6-layer stack of BN in Ab Bc Ab Bc Ca Bc stacking, sites labeled bottom to top, uppercase for anions and lowercase for cations | rev-vdW-DF2 (remark: not checked against measurements) | in-plane lattice parameter a constrained to the monolayer value 2.509 Å | electrostatic potential offset between vacuum plateaus (top minus bottom) 141.8 mV | vertical electric polarisation P_2D (upwards taken as positive) 1.256 pC/m
antiparallel bilayer of CdI2-type ZnBr2 on GaSe sliding from AbbA BaC to AbbA CbA stacking, site letters run upward, cations lowercase and anions uppercase, layers constrained to equal in-plane lattice constants | optB86b-vdW (remark: not checked against measurements) | unit-cell parameter 3.758 Å | change in the electrostatic potential discontinuity, top-side minus bottom-side vacuum 15.1 mV | out-of-plane 2D switchable polarisation (magnitude of ΔPz/2) 0.067 pC/m
antiparallel bilayer of H-WTe2 on PtS2 sliding from AbC AcA to AbC BaB stacking, site letters run upward, cations lowercase and anions uppercase, layers constrained to equal in-plane lattice constants | optB86b-vdW (remark: not checked against measurements) | unit-cell parameter 3.535 Å | change in the electrostatic potential discontinuity, top-side minus bottom-side vacuum -196.6 mV | out-of-plane 2D switchable polarisation (magnitude of ΔPz/2) 0.871 pC/m
bilayer of BiTeCl (Cl-Bi-Te from the bottom) on BiTeCl (Te-Bi-Cl from the bottom) sliding from AbC AcB to AbC BaC stacking, sites labeled bottom to top, uppercase for anions and lowercase for cations | DFT-LDA (remark: not checked against measurements) | in-plane lattice parameter a constrained to the monolayer value 4.183 Å | change in the electrostatic potential discontinuity, top-side minus bottom-side vacuum 135.6 mV | out-of-plane 2D switchable polarisation (magnitude of ΔPz/2) 0.600 pC/m | energy barrier for interlayer sliding 24.08 meV per unit cell | interlayer sliding barrier per unit area 1.589 meV/Å^2 | τ_max for interlayer sliding 349 MPa
AbbA BccB-to-AbbA CaaC sliding path of the S-In-In-Se-Se-In-In-S (bottom to top) In2SSe bilayer of GaSe-type layers, sites labeled bottom to top, uppercase for anions and lowercase for cations | optB86b-vdW (remark: not checked against measurements) | in-plane lattice parameter a constrained to the monolayer value 3.945 Å | change in the electrostatic potential discontinuity, top-side minus bottom-side vacuum 30.6 mV | out-of-plane 2D switchable polarisation (magnitude of ΔPz/2) 0.135 pC/m | monolayer (1L) 2D stiffness C11 56.0 N/m | monolayer (1L) 2D stiffness C12 15.7 N/m
bilayer of α-In2Se3-type Ga2Te3 (fourfold side up) on α-In2Se3-type Ga2Te3 (fourfold side down) sliding from AbBcA BaCcB to AbBcA CbAaC stacking, sites labeled bottom to top, uppercase for anions and lowercase for cations | r²SCAN+rVV10 (remark: not checked against measurements; a layer's own planes slip at some shifts, so it may keep its form only by symmetry) | in-plane lattice parameter a constrained to the monolayer value 4.093 Å | change in the electrostatic potential discontinuity, top-side minus bottom-side vacuum -143.4 mV | out-of-plane 2D switchable polarisation (magnitude of ΔPz/2) 0.635 pC/m | energy per unit area required to separate the layers 17.79 meV/Å^2
antiparallel (AP) bilayer with CdCl2 above HfSe2 in the sliding transition from initial AbC AcB to final AbC BaC stacking, site letters run upward, cations lowercase and anions uppercase, layers constrained to equal in-plane lattice constants | DFT-LDA (remark: not checked against measurements) | unit-cell parameter 3.698 Å | change in the electrostatic potential discontinuity, top-side minus bottom-side vacuum -52.0 mV | out-of-plane 2D switchable polarisation (magnitude of ΔPz/2) 0.230 pC/m | sliding barrier per cell (AbC AcB start) 18.02 meV per unit cell | sliding energy barrier per unit area, starting from AbC AcB stacking 1.521 meV/Å^2 | sliding barrier per cell (AbC BaC start) 6.30 meV per unit cell
a bilayer of SnSSe (Se-Sn-S from the bottom) on GaSe sliding from AbbA BaC to AbbA CbA stacking, sites lettered from the bottom, anions in capitals, strained to a common lattice | DFT-LDA (remark: not checked against measurements) | unit-cell parameter 3.702 Å | change in the electrostatic potential discontinuity, top-side minus bottom-side vacuum 33.3 mV | out-of-plane 2D switchable polarisation (magnitude of ΔPz/2) 0.148 pC/m | sliding energy barrier out of the AbbA CbA stacking 18.61 meV per unit cell | sliding barrier per area (out of AbbA CbA stacking) 1.568 meV/Å² | sliding barrier out of AbbA BaC stacking 15.56 meV per unit cell
bilayer of HfSSe (S-Hf-Se from the bottom) on GaSe sliding from AbbA BaC to AbbA CbA stacking, site letters run upward, cations lowercase and anions uppercase, layers constrained to equal in-plane lattice constants | DFT-LDA (remark: not checked against measurements) | unit-cell parameter 3.663 Å | change in the electrostatic potential discontinuity, top-side minus bottom-side vacuum 26.0 mV | out-of-plane 2D switchable polarisation (magnitude of ΔPz/2) 0.115 pC/m | sliding energy barrier out of the AbbA CbA stacking 23.23 meV per unit cell | sliding barrier per area (out of AbbA CbA stacking) 1.999 meV/Å² | sliding barrier out of AbbA BaC stacking 5.79 meV per unit cell